Computed values

Crystal & Space group & System & Theory & Remark & ΔE$_{sub}$ [eV] \\
\hline
trigonal Hf$_{2}$Si$_{3}$C$_{5}$ & No. 156 & B substitutional on C (site 5 of 5), site fraction 1/15 & PBE & doubtful: it includes the strain energy of another functional's geometry & 1.4 \\
monoclinic SnGeSb$_{2}$Te$_{5}$ & No. 8 & As substitutional on Te (site 2 of 5), site fraction 1/20 & r2SCAN & - & 0.9 \\